Computed values

ZrNbCN [P4/mmm], neutral N-on-C antisite, 32-atom supercell / GGA-PBE / density of states within about 0.4 eV of the Fermi energy: 0.379 states/eV per atom
ditantalum pentoxide(010) surface [Pmmn], 19.5 Å thick film / GGA-PBEsol / ⟨dNN⟩: 1.928 Å / distance between the top and bottom atomic planes of the slab: 17.50 Å / minimum distance between any two atoms: 1.879 Å
Si2CGe [P3m1], (11-20) surface, 3.4 Å film / r²SCAN / γ_surf: 0.40 J m-2
Al2AsSb [P-4m2], neutral Sb-on-As antisite, 32-atom host supercell, chemical potentials taken from the elemental phases / SevenNet-0 (machine-learned potential) / formation energy E_f: 0.62 eV
Ti2Ag [I4/mmm], (001) surface, 17.8 Å film / r²SCAN (remark: doubtful: it includes the strain energy of another functional's geometry) / γ_surf: 2.91 J m-2
GeSiO4(010) surface [Cmmm], 12.3 Å thick film / LAK / ionization potential: 8.16 eV
platinum disulphide [P-3m1], nanosheet, 3 layers thick / MACE-MPA-0+D3(BJ) (machine-learned potential) / cleavage energy: 0.64 J m-2
rutile hafnium(IV) oxide, neutral O vacancy, 24-atom supercell / GGA-PBE / average outward relaxation of the first-neighbor shell around the defect: -0.017 Å / greatest distance moved by any host atom: 0.058 Å
Cs6ZnSnS6 [Cm] / GGA-PBEsol / unit cell dimension a: 9.153 Å / b: 13.68 Å / cell length c: 8.176 Å
InGaPAs [P3m1], neutral As vacancy (next to 3 Ga and 1 In), 32-atom host supercell, chemical potentials taken from the elemental phases / PET-OMat-S (machine-learned potential) / formation energy E_f: 2.76 eV
FeCoNi [Imm2], (010) surface, 8.7 Å film / MACE-MPA-0 (machine-learned potential) / γ_surf: 2.48 J m-2
plumbous iodide(001) surface [P4_2/mnm], 7.1 Å thick film / GGA-PBEsol / ionization potential: 5.68 eV
TaNbP2 [Imm2], (010) surface, 8.4 Å film / DFT-LDA (remark: doubtful: it includes the strain energy of another functional's geometry) / γ_surf: 3.25 J m-2
SiGe(001) surface [C2/c], 11.1 Å layer with hydrogen surface passivation / GGA-PBEsol / film thickness t between the outermost non-hydrogen atom centers: 9.644 Å / minimum interatomic distance excluding H atoms: 2.331 Å
Ge7Sn [Pmn2_1], neutral Ge vacancy (site 1 of 7), 32-atom supercell / DFT-LDA / computed E_LUMO − E_HOMO: 0.000 eV
L12 NbCo3(111) surface, 6.2 Å thick film / GGA-PBE / WF: 4.87 eV
Mo2SeTe3 [P3m1], substitutional As impurity at the Te site (site 3 of 3), 1/12 substitution / DFT-LDA (remark: doubtful: it includes the strain energy of another functional's geometry) / substitution energy: 0.67 eV
lutetium nickel borocarbide(100) surface [I4/mmm], 5.2 Å thick film / GGA-PBE / ⟨dNN⟩: 1.827 Å / distance between the top and bottom atomic planes of the slab: 3.640 Å / minimum distance between any two atoms: 1.448 Å
Ag2AlGaTe4 [I-4], neutral Al vacancy, 32-atom host supercell, chemical potentials taken from the elemental phases / GGA-PBEsol / formation energy E_f: 2.51 eV
ZrSiC2 [P6_3mc], substitutional Ta impurity at the Zr site, 1/8 substitution / PET-OMat-S (machine-learned potential) / substitution energy: 0.03 eV
W2Mo2TeS3Se4 [Pm] / optB88-vdW / hole effective mass (harmonic mean over directions): 0.993 m_0
W4Se5Te3 [P3m1] / MACE-MPA-0+D3(BJ) (machine-learned potential) / Hill-averaged shear modulus GH: 32.01 GPa / Hill Young's modulus EH: 80.92 GPa / elastic stiffness c11: 151.1 GPa / elastic stiffness c12: 30.11 GPa / elastic stiffness c13: 22.78 GPa / elastic stiffness c33: 82.76 GPa
carbon [R-3m], nanosheet, 2 layers thick / rev-vdW-DF2 / ⟨dNN⟩: 1.423 Å / height difference Δz between the highest and lowest atoms: 3.566 Å / mean interlayer distance: 3.566 Å
V2RuFe(110) surface [P4/mmm], 4.1 Å thick film / GGA-PBEsol (remark: doubtful) / ⟨dNN⟩: 2.319 Å / distance between the top and bottom atomic planes of the slab: 2.038 Å / minimum distance between any two atoms: 2.272 Å
Sc4InAl2N7 [R3m], O substituting for N (site 6 of 7), 14.3% O / revPBE (remark: doubtful) / computed maximum gap around the Fermi energy: 0.882 eV
FeNiB2 [Pmn2_1], substitutional S impurity at the B site (next to 2 B, 3 Fe and 4 Ni), 1/16 substitution / DFT-LDA (remark: doubtful: it includes the strain energy of another functional's geometry) / substitution energy: 2.44 eV
scandium orthotantalate [C2/m] / HSEsol / computed bandgap: 5.11 eV
NbMoS4 [P-6m2], substitutional Ta impurity at the Nb site, +3% biaxial strain in the (0001) plane, 1/4 doping / PBE+D3(BJ) / unit cell dimension a: 3.323 Å / cell length c: 11.91 Å / average nearest-neighbor distance at the 6-coordinate dopant site: 2.467 Å / volumetric strain based on volume per atom: 0.170 %
CoCu [P-6m2], (11-20) surface, 3.7 Å film / vdW-DF-cx / density of states within about 0.2 eV of the Fermi energy: 1.170 states/eV per atom / spin polarisation of the electronic states near the Fermi level: -70.46 % / largest local magnetic moment (spin contribution): 1.954 μB
In3NPAs(11-20) surface [P3m1], 7.9 Å thick film / r²SCAN / conduction band minimum below the vacuum level: 4.46 eV
AuCu2(11-20) surface [P-3m1], 5.4 Å thick film / DFT-LDA / ⟨dNN⟩: 2.418 Å / distance between the top and bottom atomic planes of the slab: 4.145 Å / minimum distance between any two atoms: 2.347 Å
AlGaP2 [P-4m2] / PBEsol+D3(BJ) / V/N: 20.1 Å^3/atom